DFT results

compound, case, theory, remark, result
bare Ir(111), "reaction HfCp(NMe2)3 → Hf(C5H5)(NMe2)2* + NMe2* (HfCp(NMe2)3 = (cyclopentadienyl)tris(dimethylamido)hafnium), 1.02 nm² cell, gas at 10 Pa", transition-state theory on r2SCAN+rVV10, "this method missed its lab check on sticking probabilities; a higher saddle may lie on the way; crowded by its periodic images; no saddle was found; the adsorbed molecule has a nearly broken bond; the path is probably at a poor site; the product can fall back, so it assumes a further step that takes 1 s", "log10 of the net rate per site in s⁻¹, ignoring competing reactions (150 °C) -5.1; log10 of the net rate per site in s⁻¹, ignoring competing reactions (250 °C) -4.4; log10 of the net rate per site in s⁻¹, ignoring competing reactions (350 °C) -3.9; log10 of the net rate per site in s⁻¹, ignoring competing reactions (450 °C) -3.6"
bare Cu(111) surface, "reaction Ru(tmm)(CO)3 → Ru(tmm)(CO)2* + CO* (Ru(tmm)(CO)3 = tricarbonyl(trimethylenemethane)ruthenium), cell footprint 0.88 nm², gas pressure set to 10 Pa", transition-state theory on rev-vdW-DF2//r2SCAN+rVV10, "this method missed its lab check on sticking probabilities; a lower, reacted state exists; an approximate top, which may be no true saddle; the product can fall back, so it assumes a further step that takes 1 s", "log10 of the net rate per site in s⁻¹, ignoring competing reactions (150 °C) -0.9; log10 of the net rate per site in s⁻¹, ignoring competing reactions (250 °C) -3.0; log10 of the net rate per site in s⁻¹, ignoring competing reactions (350 °C) -4.6; log10 of the net rate per site in s⁻¹, ignoring competing reactions (450 °C) -5.7"
"amino-functionalized HfO2(001) (monoclinic phase, μ-NH2 coverage 3.8/nm², μ-OH coverage 3.8/nm²)", "reaction O-H* + Ru(tmm)(CO)3 → O-Ru(CO)3(tmm·H)* (Ru(tmm)(CO)3 = tricarbonyl(trimethylenemethane)ruthenium), cell footprint 1.06 nm², gas pressure set to 10 Pa", transition-state theory on ωB97M-V//r2SCAN+rVV10, "r2SCAN+rVV10 missed its lab check on sticking probabilities; a lower path may exist; a lower, reacted state exists; crowded by its periodic images; the slab has a lower form; with estimated vibrations", "log10 of the net rate per site in s⁻¹, ignoring competing reactions (150 °C) -24.1; log10 of the net rate per site in s⁻¹, ignoring competing reactions (250 °C) -19.4; log10 of the net rate per site in s⁻¹, ignoring competing reactions (350 °C) -16.3; log10 of the net rate per site in s⁻¹, ignoring competing reactions (450 °C) -13.9"
"amorphous SiO2 with a methylated surface, used as a model of SiOCH, having 2.8 Si-CH3 and 1.4 OH per square nanometer", "reaction O-H* + Ru(acac)2(CO)2 → O-Ru(acac)(CO)2* + Hacac (Ru(acac)2(CO)2 = bis(acetylacetonato)dicarbonylruthenium) at a full inhibitor layer of (dimethylamino)trimethylsilane (bound by SiMe3(NMe2) + H* → SiC3H9* + C2H7N; 0.7 per nm²), cell footprint 1.45 nm², gas pressure set to 10 Pa", transition-state theory on rev-vdW-DF2//r2SCAN+rVV10, "not checked against measurements; from a constrained structure, not a true saddle; one patch of a glass that a learned potential made; the slab may have a lower form; the top may be a constrained point on the way into the layer; with estimated vibrations", "log10 of the net rate per site in s⁻¹, ignoring competing reactions (150 °C) -15.6; log10 of the net rate per site in s⁻¹, ignoring competing reactions (250 °C) -12.3; log10 of the net rate per site in s⁻¹, ignoring competing reactions (350 °C) -10.6"